Simulation summary

Al(acac)I adsorbed on Al/Ni-terminated NiAl(110), acac: acetylacetonate / rev-vdW-DF2 (remark: some starts fell apart, so it may be short-lived) / Al-I bond length of the adsorbed species: 2.63 Å